formula & symmetry & system & method & remark & result \\
\hline
Ga$_2$GeTe & No. 122 & - & r²SCAN+rVV10 & - & hole effective mass (harmonic mean over directions) 0.090 m_0 \\
SnGeO4 & C2/m & (001) surface, 22.3 Å film & DFT (LDA) & doubtful: it includes the strain energy of another functional's geometry & surface energy 0.74 J/m^2 \\